crystal & space group & case & functional & remark & calculated band gap E$_g$ [eV] & expt. \\
\hline
CdCuAgSiSe$_4$ & I-4, no. 82 & under uniaxial strain of +3.6% in the [110] direction, other dimensions fixed & HSE06 & - & 1.20 & - \\
InSb$_3$Se$_2$Te$_4$ & R3m, no. 160 & lattice parameters set to BiSb$_3$Se$_2$Te$_4$ values & vdW-DF-cx & - & 0.25 & - \\
Sc2VAlN & P4/mmm & - & HSE06 & - & 0.00 & - \\
anatase-type SnO2 & I41/amd & - & SCAN & - & 2.24 & SnO2 (tetragonal): band gap 3.6 eV (bulk value) \\
Si$_3$GeSn$_2$ & P3m1, no. 156 & - & r²SCAN-L & doubtful: the gap is so narrow that the bands may be crossed or inverted & 0.05 & - \\
Zn$_4$MgSe$_2$Te$_3$ & R3m, no. 160 & -1% uniaxial deformation along [1-100] & PBEsol & - & 0.58 & - \\
SnZrSSe$_3$ & P3m1, no. 156 & at 1 GPa & rVV10 & - & 0.30 & - \\
Ga$_5$NP$_4$ & Imm2, no. 44 & - & LDA & - & 0.22 & - \\